Calculated properties

According to HSE06 on r²SCAN geometries, an In atom (bonded to 6 O; 3.91 Å from the defect) at an O vacancy (charge +2; the missing O was bonded to 2 Ga and 1 Zn; nearest metals Ga at 1.8 Å, Zn at 1.9 Å, Ga at 2.7 Å, Ga at 2.7 Å and Ga at 3.4 Å) in amorphous 2:1:1 indium-gallium-zinc oxide (remark: such values missed their lab check, which had only other elements; a learned potential made the glass) has a ¹¹⁵In quadrupolar coupling constant C_Q of -146 MHz.
At the r²SCAN level, an In atom (bonded to 5 O at 2.09 to 2.21 Å) in amorphous In-Ga oxide (In:Ga = 2:1) (defect-free, quenched sample 7) (remark: such values missed their lab check, which had only other elements; a learned potential made the glass; the sign means little, as η is near 1) shows a ¹¹⁵In quadrupolar coupling constant C_Q of -205 MHz and an EFG tensor asymmetry of 0.98.